crystal & symmetry & system & theory & remark & result \\
\hline
Ta2NbB6 & P6/mmm & - & rev-vdW-DF2 & - & density of states within about 0.2 eV of the Fermi level 0.328 states/eV per atom \\
Ru2RhNiAl4 & Pmm2 & uniaxial [100] strain of -2% & GGA-PBEsol & doubtful: the average over energy may be far from the value at the Fermi level itself, and can even change the other way & density of states within about 0.2 eV of the Fermi level 0.254 states/eV per atom \\
CdCuZn2 & P4/mmm & - & HSE03 & - & density of states within about 0.2 eV of the Fermi level 0.164 states/eV per atom \\
Ba2Zn4Al2SiGe & Amm2 & uniaxial [001] strain of -0.75% & GGA-PBEsol & - & density of states within about 0.2 eV of the Fermi level 0.367 states/eV per atom; energy relative to the unstrained cell 0.268 meV/atom; uniaxial stress, positive in tension -0.573 GPa \\
ZrNb2W & P4/mmm & - & r²SCAN & - & density of states within about 0.2 eV of the Fermi level 1.280 states/eV per atom; mean Fermi velocity 4.139 10⁵ m/s; Drude plasma energy (mean over directions) 6.244 eV; Drude plasma energy (in the basal plane) 6.694 eV; Drude plasma energy (along c) 5.228 eV; resistivity times mean free path, ρλ (mean over directions) 6.305 10⁻¹⁶ Ω m² \\
RhCuAl2 & Fm-3m & - & WC & - & density of states within about 0.2 eV of the Fermi level 0.351 states/eV per atom; mean Fermi velocity 8.511 10⁵ m/s \\
Fe4Ag5 & I4/mmm & fixed Fe4Pt5 cell & HSE & - & density of states within about 0.2 eV of the Fermi level 0.335 states/eV per atom; spin polarisation near the Fermi level -27.51 %; largest spin moment on one atom 3.128 μB \\
AuInSn & P42/mmc & - & MS-B86bl & - & density of states within about 0.2 eV of the Fermi level 0.330 states/eV per atom \\
CuGeAsS & R3m & fixed CuGeAsSe cell & vdW-DF-cx & - & density of states within about 0.2 eV of the Fermi level 0.114 states/eV per atom \\
TiGeSi & Cmmm & fixed WGeSi cell & GGA-PBEsol & - & density of states within about 0.2 eV of the Fermi level 0.815 states/eV per atom; Drude plasma energy (mean over directions) 5.617 eV; resistivity times mean free path, ρλ (mean over directions) 8.187 10⁻¹⁶ Ω m² \\
MoPd4 & R-3m & - & TM & - & density of states within about 0.2 eV of the Fermi level 1.306 states/eV per atom \\
InSnCu4 & F-43m & fixed InNbCu4 cell & r²SCAN & - & density of states within about 0.2 eV of the Fermi level 0.232 states/eV per atom \\